Computed values

HSE06-D3(BJ)//r²SCAN+rVV10 gives the reaction SiCl2(g) + Cl* → SiCl3* (insertion in a surface bond) at a surface Ge atom on Cl-covered Ge(111) (1.25 nm² cell) (remark: not checked against measurements) an activation barrier (from the adsorbed state) of 0.40 eV, a transition-state energy (relative to the separated reactants) of 0.05 eV, a reverse barrier of 1.79 eV and an overall barrier (largest rise from any state to a later one) of 0.40 eV.
RPBE//r²SCAN+rVV10 gives the reaction O-WF5* + NH3 → O-WF4(NH2)* + HF (co-reactant's ligand exchange; following O-H* + WF6 → O-WF5* + HF; the grafted W is bonded to one O of the surface) on low-cristobalite SiO₂(101) with 4.9 single silanol groups per square nanometre (1.63 nm² surface cell) (remark: r2SCAN+rVV10 missed its lab check on barriers; a higher saddle may lie on the way; a lower path may exist) an activation barrier (from the adsorbed state) of 0.89 eV, a transition-state energy (relative to the separated reactants) of 0.85 eV and a reverse barrier (from an intermediate) of 0.29 eV.
RPBE//r²SCAN+rVV10 gives the reaction Ge2H6(g) → GeH3* + GeH3* (dissociative adsorption) at the two atoms of the upper terrace's last dimer (bare Si and bare Si) on otherwise H-covered Si(001)-2×1 with rebonded SB steps (4.73 nm² cell) (remark: r2SCAN+rVV10 missed its lab check on barriers) an activation barrier (from the adsorbed state) of 0.49 eV, a transition-state energy (relative to the separated reactants) of 0.59 eV and an overall barrier (largest rise from any state to a later one) of 0.59 eV.
r²SCAN+rVV10 predicts that the reaction [CH3O]* + Hf(NMe2)4 → NMe2* + [CH3O]Hf(NMe2)3 (Hf(NMe2)4 = tetrakis(dimethylamido)hafnium) at a full inhibitor layer of trimethoxy(propyl)silane (bound by Si(nPr)(OMe)3 → SiC5H13O2* + CH3O*; 1.7 per nm²) on clean (100)-oriented TiN surface (1.78 nm² supercell) (remark: not checked against measurements; an unconfirmed saddle; its electronic state is in doubt) has an activation barrier (from the adsorbed state) of 1.02 eV.
rev-vdW-DF2//r²SCAN+rVV10 gives the reaction H* + H* → H2(g) (recombinative desorption) at an adatom and the nearest rest atom (Si-H and Ge-H) on otherwise clean Si(111)-2×2 with adatoms (1.54 nm² cell) (remark: r2SCAN+rVV10 missed its lab check on barriers) an activation barrier of 1.81 eV and a reverse barrier (from the adsorbed products) of 0.94 eV.
RPBE//r²SCAN+rVV10 gives the reaction BH3(g) → BH2* + H* (dissociative adsorption) at the two atoms of one dimer (bare Si and bare Si) on clean Si(001)-2×1, with one Ga atom just under the site (2.36 nm² cell) (remark: r2SCAN+rVV10 missed its lab check on barriers) an activation barrier (from the adsorbed state) of 0.10 eV, a transition-state energy (relative to the separated reactants) of -1.55 eV and a reverse barrier of 0.03 eV.
r²SCAN+rVV10 predicts that the etch step F2(g) → F (on a further H) + F (on a further N), with the surface's N-H parted, which frees HF (the first reaction of F2 near the Si-N back bond of (*N)3SiF) on a-Si₃N₄ (4.3 F nm⁻², 4.3 NH nm⁻²) (at a site with one N that starts bonded to Si at 1.74, Si at 1.77 and Si at 1.79 Å, 1.16 nm² cell) (remark: this method missed its lab check on barriers; another bond may react more easily; its edge-sharing tetrahedra may be unusually reactive; no saddle was found; one patch of a glass that a learned potential made; one site of one small amorphous model; the barrier from the intact adsorbed state is unknown; the surface is metastable, as it has a lower form) has an activation barrier (from the start of the path) of 0.00 eV.
ωB97M-V//r²SCAN+rVV10 gives the reaction MoOF4 → MoOF3* + F* on amorphous WO₃ with 4.1 OH/nm² (model of the native oxide on W) (1.46 nm² supercell) (remark: r2SCAN+rVV10 missed its lab check on barriers; one patch of a glass that a learned potential made; other bonds change too) an activation barrier (from the adsorbed state) of 0.52 eV and a transition-state energy (relative to the separated reactants) of -0.51 eV.
rev-vdW-DF2//r²SCAN+rVV10 predicts that the reaction Hhfac → C5HF6O2* + H* (by C-H scission; Hhfac = hexafluoroacetylacetone (enol)) on pristine Ru(0001) (1.01 nm² supercell) (remark: r2SCAN+rVV10 missed its lab check on barriers) has an activation barrier (from the adsorbed state) of 0.69 eV and a transition-state energy (relative to the separated reactants) of -1.52 eV.
HSE06-D3(BJ)//r²SCAN+rVV10 gives the ligand transfer F* + Si(CH3)4 → CH3* + SiF(CH3)3, which hands CH3 to a top Al atom (originally bonded to 5 F) on (011̄2) surface of α-AlF₃ at its pentacoordinate site (1.92 nm² surface cell) (remark: r2SCAN+rVV10 missed its lab check on barriers) an activation barrier (from the adsorbed state) of 1.32 eV, a transition-state energy (relative to the separated reactants) of 0.43 eV, a reverse barrier (from the adsorbed products) of 0.92 eV and an overall barrier (largest rise from any state to a later one, desorption included) of 2.10 eV.
rev-vdW-DF2//r²SCAN+rVV10 gives the reaction BuCCH → C6H9* + H* (by C-H scission; BuCCH = 1-hexyne) on amorphous Al₂O₃ with 7.2 OH per 100 Å² of surface (1.11 nm² supercell) (remark: r2SCAN+rVV10 missed its lab check on barriers; a lower path may exist; includes a surface proton's move; one patch of a glass that a learned potential made; the slab has a lower form) an activation barrier (from the adsorbed state) of 1.27 eV.
r²SCAN+rVV10 predicts that the reaction HfCl4 → HfCl3* + Cl* on pristine W(110) (1.13 nm² supercell) (remark: this method missed its lab check on barriers) has an activation barrier (from the adsorbed state) of 0.07 eV and a transition-state energy (relative to the separated reactants) of -3.02 eV.
RPBE//r²SCAN+rVV10 gives the etch step *MoO2 + *Cl → MoO2Cl(g) (the Mo is an adatom, and takes Cl from the terrace) on Mo(110) with 5.4 Cl per nm² on its terrace (1.12 nm² cell) (remark: not checked against measurements; a lower path may exist) an activation barrier (from the start of the path) of 0.06 eV.
r²SCAN+rVV10 predicts that the reaction O-H* + Si2H6 → O-SiH3* + SiH4 on amorphous Si₂N₂O functionalized with NH₂ at 1.7/nm², OH at 3.4/nm² and NH at 3.4/nm² (1.18 nm² supercell) (remark: this method missed its lab check on barriers; its edge-sharing tetrahedra may be unusually reactive; one patch of a glass that a learned potential made; the slab has a lower form) has an activation barrier (from the adsorbed state) of 1.67 eV and a transition-state energy (relative to the separated reactants) of 1.20 eV.
RPBE//r²SCAN+rVV10 predicts that the reaction Te (adatom) + Si (top layer) → Te (top layer) + Si (adatom) (an adatom's exchange into the top layer) on clean Si(001)-(2×1) under −1.5% biaxial strain (2.29 nm² surface cell) (remark: not checked against measurements) has an activation barrier of 1.73 eV and a reverse barrier of 0.99 eV.
HSE06-D3(BJ)//r²SCAN+rVV10 gives the reaction O-H* + Ru(EtCp)(dmpd) → O-Ru(dmpd)* + EtCpH (Ru(EtCp)(dmpd) = (2,4-dimethylpentadienyl)(ethylcyclopentadienyl)ruthenium) on amorphous TiO₂ with 4.1 OH per 100 Å² of surface (1.46 nm² supercell) (remark: r2SCAN+rVV10 missed its lab check on barriers; one patch of a glass that a learned potential made) an activation barrier (from the adsorbed state) of 1.85 eV and a transition-state energy (relative to the separated reactants) of 0.15 eV.
r²SCAN+rVV10 gives the reaction CH3Cl(g) → CH3* + Cl* (dissociative adsorption; CH3 goes to the C atom and Cl to the Si atom) at an atom of a step's edge and a top atom bonded to it (bare C and bare Si) on 4H-polytype SiC, (0001) surface with bilayer steps, remaining dangling bonds terminated by H (2.62 nm² surface cell) (remark: this method missed its lab check on barriers) an activation barrier (from the adsorbed state) of 0.78 eV, a transition-state energy (relative to the separated reactants) of -0.06 eV and a reverse barrier of 3.68 eV.
PBE0-D3(BJ) on r²SCAN+rVV10 geometries gives the reaction Ga-O + H2 → Ga-H + H-O of one molecule with one Ga-O bond in a-InGaZnO₄ (attack on Ga with 5 O ligands, at one bond of length 1.89 Å selected for a low TS, leaving O attached to 2 Ga and 1 Zn at 96° and 149° relative to the bond) (remark: barely checked against measurements; a learned potential made the glass; other bonds change too; probably about 0.2 eV too low, to judge by coupled cluster on molecules; the search is unsure in glasses with a metal; reducing the cations instead may be far more favourable; includes the molecule's move from another atom, where it may react more easily; the attacked bond doesn't fully break) an activation barrier (from the molecule's lowest state beside the bond) of 0.13 eV.
rev-vdW-DF2 on r²SCAN+rVV10 geometries gives the reaction Zr-O + H2 → Zr-H + H-O of one molecule with one Zr-O bond in a-ZrO₂ (at the bond with the most stable TS found) (remark: barely checked against measurements; a learned potential made the glass; probably about 0.2 eV too low, to judge by coupled cluster on molecules; the search is unsure in glasses with a metal; the attacked bond doesn't fully break; a higher saddle may lie on the way) an activation barrier (from the molecule's lowest state beside the bond) of 0.37 eV.
rev-vdW-DF2//r²SCAN+rVV10 gives the reaction Si(nBu)(OH)3 → Si(nBu)(OH)2* + OH* (Si(nBu)(OH)3 = butyltrihydroxysilane) on amorphous HfO2 with 6.7 OH per nm² (1.19 nm² cell) (remark: r2SCAN+rVV10 missed its lab check on barriers; one patch of a glass that a learned potential made; other bonds change too) an activation barrier (from the adsorbed state) of 0.76 eV and a transition-state energy (relative to the separated reactants) of -0.88 eV.
rev-vdW-DF2//r²SCAN+rVV10 gives the reaction aniline → NHPh* + H* (by N-H scission) on hydroxylated wurtzite ZnO(0001), with 5.6 bridging OH per nm² (1.08 nm² cell) (remark: r2SCAN+rVV10 missed its lab check on barriers; includes a rearrangement of the surface; the polar slab has an unscreened field) an activation barrier (from the adsorbed state) of 0.33 eV.
ωB97M-V//r²SCAN+rVV10 gives the ligand transfer F* + AlCl(CH3)2 → Cl* + AlF(CH3)2, which hands Cl to a top Hf atom (originally bonded to 6 F) on HfF₄(100) surface (1.52 nm² surface cell) (remark: r2SCAN+rVV10 missed its lab check on barriers; a higher saddle may lie on the way; a lower path may exist) an activation barrier (from the adsorbed state) of 0.23 eV, a transition-state energy (relative to the separated reactants) of -1.59 eV, a reverse barrier (from the adsorbed products) of 0.21 eV and an overall barrier (largest rise from any state to a later one, desorption included) of 1.82 eV.
r²SCAN+rVV10 gives the etch step *Cu + *F → CuF(g) (the Cu is an adatom, and takes F from the terrace) on Cu(100) with 1.0×10¹⁴ F/cm² on its terrace (1.01 nm² surface cell) (remark: not checked against measurements; a higher saddle may lie on the way) an activation barrier of 0.21 eV, a reverse barrier (from the adsorbed products) of 0.16 eV and an overall barrier (largest rise from any state to a later one, desorption included) of 3.33 eV.
HSE06-D3(BJ)//r²SCAN+rVV10 gives the reaction BH2* → BH* + H* (decomposition of an adsorbed fragment; the group's H moves to a surface Ge atom that is two bonds from its site, and its B atom bonds to a surface Sn atom that is bonded to its site) at the two atoms of one dimer (Ge-BH2 and Sn-H) on otherwise clean Ge(001)-2×1 (2.56 nm² cell) (remark: r2SCAN+rVV10 missed its lab check on barriers; the surface rearranged as it relaxed) an activation barrier of 1.92 eV and a reverse barrier of 0.95 eV.